First-principles data

Experiment gives unstrained CeO2 (cubic, Fm-3m) a band gap of 3.2 eV. Calculations on ceria (CeO2) (-2% isotropic strain within the (001) plane) with DFT-r2SCAN yield a calculated energy gap of 2.2 eV.